DFT results

| formula | symmetry | system | theory | remark | result |
|---|---|---|---|---|---|
| β-Si3N4(0001) slab capped with 6.0 NH2/nm² and 6.0 NH/nm² | - | etch step (*N)2(*NH)SiF + HCl(g) + NH3(g) → (*N)2SiClF···*NH2 + NH3(g) (HCl adding across the Si-N back bond (to *NH), with NH3 as the proton's relay), simulation box with 1.50 nm² in-plane area | rev-vdW-DF2//r2SCAN+rVV10 | not checked against measurements | overall reaction energy (isolated reactants to isolated products) 0.72 eV; reaction energy ΔEr (free reactants to adsorbed products, desorption excluded) 0.32 eV; desorption energy of the gas-phase product 0.40 eV |
| N occupying the oxygen site in amorphous 2:2:1 In-Ga-Zn oxide | - | O site, pre-defect bonds 1.86/1.92 Å to Ga and 2.17 Å to In, EF = EC, vs. ½N2 and ½O2 | r2SCAN meta-GGA | a learned potential made the glass; not checked against measurements, and a related check on crystals missed; a single hole may be bound too weakly; one site in one model | formation energy at charge 0 4.53 eV |
| wurtzite-phase GaN (0001) layer between two grounded W-terminated WN (0001) contacts | - | 8 cation planes thick, NiAs-type WN strained to fit the film, single domain | r2SCAN+rVV10 | not checked against measurements | bulk value of the average out-of-plane cation–anion polar shift 0.64 Å |
| loss of a C atom from COH* to the Si-terminated TaSi2(10-12) surface, leaving OH* + C* | - | - | harmonic transition-state theory on rev-vdW-DF2 | this method missed its lab check on barriers; the surface itself rearranges | log10 of the backward rate constant in site⁻¹ s⁻¹ at 300 °C and unit coverages -1.4 |
| amorphous InGaZnO4 with a low mass density of 5.24 g cm⁻³ | - | Zn atom (bonded to 4 O at 1.93 to 2.04 Å), non-defective cell, melt-quench realization 4 | r2SCAN with semicore states | such values missed their lab check; a learned potential made the glass | ⁶⁷Zn quadrupolar coupling constant C_Q 17.4 MHz |
| [YF2(OH)(H2O)4](aq) | - | capped octahedral, singlet | ωB97M-V/SMD//B3LYP-D4 with no outer waters | - | partial charge on Y from IAO population analysis 1.42 e; average IAO charge per F ligand -0.67 e; mean IAO charge of the aqua ligands 0.13 e; intrinsic atomic orbital (IAO) charge of the hydroxo ligand -0.62 e; IAO charge on the most positive H 0.429 e |
| an isolated pair of neutral Cu and Ru atoms | - | lowest electronic state found, relative to the separate atoms | scalar-relativistic CCSD(T) | not checked against measurements; less sure, as one determinant describes the pair poorly | interatomic potential at 1 Å 122.0 eV; interatomic potential at 1.1 Å 75.78 eV; interatomic potential at 1.2 Å 46.96 eV; interatomic potential at 1.5 Å 11.13 eV |
| low quartz (silica) | - | defect pair of a B-for-Si substitution and a vacancy on the O sublattice, spin state with total moment 0 μB for defect charge +1 and 1 μB for defect charge 0, metastable form of the defect at charge 0 | DD-r2SCAN | - | ΔQ (+1/0) 10.51 amu^½ Å; max. atomic displacement, +1/0 0.96 Å |
| (100)-oriented Si0.5Ge0.5 with a 2×1 surface whose dimer atoms each carry one Cl | - | etch step (*Ge)SiCl3 → *GeCl + SiCl2(g) (SiCl2 leaving; once the site has reacted with 2 HCl), Si site with initial bond lengths Si–Cl 2.03, 2.03, 2.04 Å and Si–Ge 2.43 Å, 2.03 and 2.43 Å bonds cleaved, 1.22 nm² cell | transition-state theory on r2SCAN+rVV10 | this method missed its lab check on barriers; includes the strain of a crowded layer; one random arrangement of the alloy | lg(k/s⁻¹) for surmounting the energy barrier at 25 °C -19.2; lg(k/s⁻¹) for surmounting the energy barrier at 250 °C -5.1; lg(k/s⁻¹) for surmounting the energy barrier at 600 °C 2.5 |
| amorphous In-Ga-Zn-O (In:Ga:Zn = 10:1:1) | - | O atom (bonded to 4 In; 3.94 Å from the defect) at interstitial H (charge -1; as H on metal; nearest metals In at 1.9 Å, In at 2.3 Å, In at 2.9 Å, Ga at 3.1 Å and Ga at 3.4 Å) | r2SCAN meta-GGA | not checked against measurements; a learned potential made the glass; usually not the lowest form at this charge; without the cell's charged background, about 0.2 eV higher per unit of positive charge; with the core hole its sign may differ | initial-state chemical shift of the O 1s binding energy from its mean in the defect-free film -0.02 eV; initial-state chemical shift of the O 1s XPS binding energy from the same atom's defect-free value -0.03 eV |
| Y-substituted m-phase Hf0.5Zr0.5O2 (P21/c) with an Y cation fraction of 12.5% and a compensating O-vacancy fraction of 3.12% | - | εxx = εyy = +2% referred to the polar phase's (001) plane, this phase's own lowest-energy orientation, one SQS realization, Hf14Zr14Y4O62 | r2SCAN+rVV10 | - | mean Born charge of yttrium 3.93 e; mean Born charge of hafnium 5.11 e; mean Born charge of zirconium 5.18 e; mean Born charge of oxygen -2.58 e |
| beta-Ga2O3 | C2/m | Bi on Ga's site, in its lowest form at each charge | HSE06 hybrid DFT | not checked against measurements | (+1/0) donor level above the valence band 2.08 eV; d(ET − EV)/dp, +1/0 level 21 meV/GPa; pressure coefficient of EC − ε(+1/0) 25 meV/GPa |
| gaseous SnH(OMe)2⁻ | - | singlet, anion of: hydridodimethoxotin | ωB97X-D3(BJ) | - | tin–hydrogen distance (centre to ligand) 1.826 Å; tin–oxygen distance (centre to ligand) 2.063 Å; narrowest H–Sn–O angle 91 degrees; largest hydrogen–tin–oxygen bond angle 92 degrees; O–Sn–O valence angle 99 degrees |
| Si46N32C26H28 model of a-SiCN:H at 21 at% H | - | reaction Si-H + NH3 → Si-NH2 + H2 of one molecule with one Si-H bond, at one 1.49 Å bond picked for a low product, with the attacked Si bonded to 1 H, 2 N and 1 C, and the leaving H to 1 Si | PBE0-D3(BJ) on r2SCAN+rVV10 geometries | the glass is a bond-switching model; this glass's gap and easiest reactions may be those of defects | calculated band gap at Γ of the host cell before the molecule is added 4.65 eV; calculated Γ-point band gap of the supercell in the pre-reaction complex 4.65 eV; calculated Eg (Γ point, TS) 4.66 eV; calculated cell bandgap at the Γ point after the reaction 4.65 eV |
| (Mg, Hf)-codoped w-AlN with Mg on 8.33% and Hf on 8.33% of cation sites | - | (0001) monodomain film, in-plane biaxial strain -3%, a single quasi-random Al40Mg4Hf4N48 configuration | r2SCAN+rVV10 | not checked against measurements | e33 1.29 C/m2; e31 -0.81 C/m2; e15 -0.55 C/m2; piezoelectric modulus e31,f of a laterally clamped film -1.21 C/m2 |
| surface reaction SiClN(C(CH3)(NCH3))(CH3)(ads) → Me-amd(ads) + SiCl(ads) on RhSi(011) (MnP structure, Si termination, b < a < c) | - | Me-amd: N,N'-dimethylacetamidinate | rev-vdW-DF2 | - | transition-state N–Si bond length for the bond being broken 2.58 Å; absolute value of the transition-state imaginary frequency, frozen slab 55 1/cm; Bader charge on the adsorbate in the transition state (net) -0.36 e; E_ZPE(TS) − E_ZPE(IS) -0.05 eV |
| bond scission in a free Pt(CO)2(PF3) molecule to form Pt(CO)(PF3) and CO | - | - | B2GP-PLYP-D3(BJ)//ωB97X-D3(BJ) | not checked against measurements | bond dissociation energy at 0 K 1.17 eV |
| a-Al2O3 (7.2 OH/nm²) | - | reaction [C6H6N]* + AlMe2(OiPr) → Me* + [C6H6N]AlMe(OiPr) (AlMe2(OiPr) = isopropoxodimethylaluminium) at a full inhibitor layer of aniline (bound by aniline + OH* → C6H6N* + H2O; 4.5 per nm²), 1.11 nm² supercell, gas pressure 10 Pa | transition-state theory on rev-vdW-DF2//r2SCAN+rVV10 | not checked against measurements; a higher saddle may lie on the way; an unconfirmed saddle; one patch of a glass that a learned potential made; the slab has a lower form; with estimated vibrations | log10 k_fwd (k_fwd in s⁻¹, adsorbed reactant) at 250 °C -20.3 |
| an isolated pair of neutral Ru and Re atoms | - | lowest electronic state found, head-on collision, by centre-of-mass energy | scalar-relativistic PBE0 | not checked against measurements; lacks spin-orbit coupling, which matters here | r_min at 1 eV 1.708 Å; r_min at 3 eV 1.651 Å; r_min at 10 eV 1.531 Å; r_min at 30 eV 1.371 Å; r_min at 100 eV 1.158 Å |
| surface-bound atomic phosphorus on tungsten (110) | - | P areal density 1.8 nm⁻², minimum-energy site | rev-vdW-DF2 | - | vibrational wavenumber of P in the frozen host (lowest of its three modes) 115 1/cm; P vibrational frequency (second highest of three modes, frozen lattice) 277 1/cm; P vibrational frequency (highest of three modes, frozen lattice) 341 1/cm |
| the gas-phase protolysis Pt(CH3)2(cod) + HI → Pt(CH3)(cod)I + CH4 | - | cod: 1,5-cyclooctadiene | PW6B95-D3(BJ)//ωB97X-D3(BJ) | the same calculation in ωB97M-V missed its lab check on transition metals' reaction enthalpies | ΔrH(298 K) -162.1 kJ mol⁻¹ |
| the reaction CH3NH* → CH2NH* + H* on Si-terminated hexagonal MoSi2(10-11) | - | - | rev-vdW-DF2 | - | transition-state C–H bond length for the bond being broken 1.70 Å; absolute value of the transition-state imaginary frequency, frozen slab 457 1/cm; Bader charge on the adsorbate in the transition state (net) -0.93 e; E_ZPE(TS) − E_ZPE(IS) -0.18 eV |
| clean Mo(110) surface | - | reaction Mo(NtBu)2(NMe2)2 → Mo(NtBu)2(NMe2)* + NMe2* (Mo(NtBu)2(NMe2)2 = bis(tert-butylimido)bis(dimethylamido)molybdenum) at a full inhibitor layer of acetylacetone (enol) (bound by Hacac → C5H7O2* + ½ H2; 3.3 per nm²), less one molecule per cell,, 1.54 nm² supercell, gas pressure 10 Pa | transition-state theory on optB88-vdW//r2SCAN+rVV10 | not checked against measurements; with estimated vibrations | Arrhenius activation energy Ea with the adsorbed state as initial state, T = 250 °C 1.71 eV; log10 k_fwd (k_fwd in s⁻¹, adsorbed reactant) at 250 °C -8.0; log₁₀ of the forward reaction rate per surface site (s⁻¹) at 250 °C, back reaction ignored -13.7 |
| ionizing collision of an electron with a free TaHF3 molecule producing TaF3 + H⁺ + 2e | - | - | r2SCAN-D4//ωB97X-D3(BJ) | not checked against measurements | thermochemical threshold Eth(0 K) 16.37 eV |